At the HSE06 hybrid DFT level, C on O's site in MgO (Fm-3m) (charge +2, spin 1, about C2v symmetry, nucleus: Mg with 6 O at 2.02 to 2.38 Å, 3.18 Å from the atom with the most spin, mean of 2 alike) (remark: this charge is never the stable one; the isotropic part lacks core polarization) shows a ²⁵Mg principal hyperfine coupling constant of smallest magnitude of -0.56 MHz, a ²⁵Mg HFC principal component A_ii (middle in magnitude) of -0.60 MHz and a largest-magnitude ²⁵Mg A-tensor eigenvalue of -1.19 MHz.